DFT results

DFT-LDA gives Fe2Al (0001) in P-3m1 (7.6 Å slab) a workfunction of 4.28 eV.

r2SCAN meta-GGA predicts that Sc2Te3 in C2/c has a calculated Eg of 0.28 eV.

PET-OMat-S (machine-learned potential) predicts that a neutral hafnium vacancy (VHf) in HfSn2S6 in P-3m1 (36 atoms per supercell, pure elements as reference) (remark: doubtful: it includes the strain energy of another functional's geometry) has a defect formation enthalpy ΔHf of 8.97 eV.

DFT (PBEsol) predicts that IrRhCo2 (100) in I-4m2 (7.2 Å slab) has a total magnetic moment per atom of 0.86 μB per atom.

MS-PBEl gives Cd2Au2InSn in P-4m2 a cell volume per atom of 23.1 Å³/atom.

MS-B86bl gives a neutral potassium vacancy (VK) in Cs2K2HgAs2 in R-3m (28 atoms/cell) a net spin magnetization integrated over the cell of 1 μ_B and a largest local magnetic moment (spin contribution) of 0.084 μ_B.

r2SCAN meta-GGA predicts that the (110) surface of Cs2TaBr2I4 in C2/m (19.3 Å film) has an electronic DOS in a window of about ±0.2 eV centered on the Fermi energy of 0.944 states/eV per atom.

r2SCAN+rVV10 gives ScBiO3 (001) in P21/c (11.3 Å slab) an EA of 2.37 eV.

r2SCAN+rVV10 gives a neutral Sb vacancy (site 3 of 3) in In2GaAl3Sb6 in P1 (36-atom cell, from the pure elements) (remark: doubtful) a defect formation enthalpy ΔHf of 3.09 eV.

r2SCAN+SOC gives La2YIn3Te6 (010) in C2/m (20.0 Å slab) an EA of 3.06 eV.

DFT-LDA gives Ca2PbSnO6 in P21/c (remark: doubtful: it includes the strain energy of another functional's geometry) an E_f of -2.43 eV/atom.

DFT (PBEsol) gives the (100) surface of Cs2Tl3Cl5 in C2/m (6.7 Å film) a calculated lowest direct bandgap of 3.242 eV.

r2SCANh gives an aluminum atom occupying a copper lattice site (AlCu) in CuPbF6 in P-1 (site fraction 1/4) a net spin magnetization integrated over the cell of 2 μ_B and a largest local magnetic moment (spin contribution) of 0.817 μ_B.

SevenNet-l3i5 (machine-learned potential) predicts that NaAcPb2S4 in I-4m2 has an E_f of -1.18 eV/atom.

rev-vdW-DF2 predicts that TaSiC2 in R3m (remark: doubtful: the average over energy may be far from the value at the Fermi level itself, and can even change the other way) has an electronic DOS in a window of about ±0.4 eV centered on the Fermi energy of 0.334 states/eV per atom.

r2SCAN meta-GGA predicts that Zr3Ni4Si4 in Immm has an electronic DOS in a window of about ±0.4 eV centered on the Fermi energy of 0.379 states/eV per atom.